DFT results

* VSe$_2$F$_5$ (space group #2): r²SCAN+U+rVV10 shifted to the HSE06 gap direct contribution to the absorption coefficient at 589 nm 12 per μm
* Sr$_2$Ag$_2$F$_7$ (space group #12): r²SCAN shifted to the HSE06 gap direct contribution to the absorption coefficient at 589 nm 11 per μm, ideal solar conversion efficiency of a 0.5 micron thick PV cell without phonon-assisted absorption 19.3 %
* C$_{11}$H$_{10}$N$_2$O$_3$S (space group #2): r²SCAN+rVV10 shifted to the HSE06 gap direct contribution to the absorption coefficient at 589 nm 3.5 per μm
* Cs4P3 (space group Cmcm): r²SCAN+rVV10 shifted to the HSE06 gap direct contribution to the absorption coefficient at 589 nm 7.4 per μm
* C$_{22}$H$_{18}$Br$_4$O$_4$ (space group #12): r²SCAN+rVV10 shifted to the HSE06 gap direct contribution to the absorption coefficient at 589 nm 9.1 per μm, ideal solar conversion efficiency of a 0.5 micron thick PV cell without phonon-assisted absorption 21.0 %
* Ba2Cu3O6 (space group P2/m): r²SCAN shifted to the HSE06 gap direct contribution to the absorption coefficient at 589 nm 47 per μm
* CeVBr$_6$ (space group #12): r²SCAN+U+rVV10 shifted to the HSE06 gap direct contribution to the absorption coefficient at 589 nm 30 per μm
* SrFeCr2O8 (space group C2/m): r²SCAN+U shifted to the HSE06 gap direct contribution to the absorption coefficient at 589 nm 5.8 per μm